compound & space group & method & remark & result \\
\hline
NiZrHf$_2$ & P4/mmm & DFT-r2SCAN & doubtful & electron-phonon mass enhancement parameter λ 0.686 \\
Ba2NiAgN & P4/mmm & DFT-PBEsol & - & lowest zone-centre optic mode frequency (negative when imaginary) 40.68 cm^-1 \\
AlIrOsHf & F$\bar{4}$3m & DFT-PBEsol & doubtful & electron effective mass 0.35 m0 \\
HgHfF6 & R-3 & PET-MAD-S 1.6 (machine-learned potential) & doubtful: it relaxed to a cell whose proportions differ from the given one's by over 8% & lowest zone-centre optic mode frequency (negative when imaginary) 70.80 cm^-1 \\